DFT results

formula & system & method & remark & total adsorption energy of the two co-adsorbed reactants (negative for exothermic adsorption) [eV] & relative energy of the separated products (separated reactants = 0) [eV] & E(separated products) − E(separated reactants) at the best site found [eV] & E(adsorbed products) − E(separated reactants) [eV] \\
\hline
hydroxylated α-cristobalite SiO$_2$(101) (4.9 OH/nm², single silanols) & etch step (*O)3SiF + HCl(g) + H2O(g) → (*O)2SiClF + *OH + H2O(g) (HCl breaking the Si-O back bond, with H2O as the proton's relay), supercell cross-section 1.63 nm² & rev-vdW-DF2//r2SCAN+rVV10 & not checked against measurements & -0.81 & 0.86 & 0.11 & 0.32 \\